Calculated properties

The reaction O-H* + Hf(NEtMe)4 → O-Hf(NEtMe)3* + HNEtMe (Hf(NEtMe)4 = tetrakis(ethylmethylamido)hafnium) at a full inhibitor layer of trimethoxy(propyl)silane (bound by Si(nPr)(OMe)3 + H* → SiC5H13O2* + CH4O; 2.8 per nm²), less one molecule per cell, on amorphous SiO2 with 4.1 OH per nm² (1.45 nm² cell, gas at 10 Pa) was studied in transition-state theory on r2SCAN+rVV10 (remark: not checked against measurements; crowded by its periodic images; from a constrained structure, not a true saddle; one patch of a glass that a learned potential made; the slab has a lower form; with estimated vibrations), where its Arrhenius activation energy of the reaction from the adsorbed state (250 °C) equals 0.24 eV, its log10 of the prefactor of the reaction from the adsorbed state in s⁻¹ (250 °C) equals 8.7 and its log10 of the rate constant of the reaction from the adsorbed state in s⁻¹ (250 °C) equals 6.4.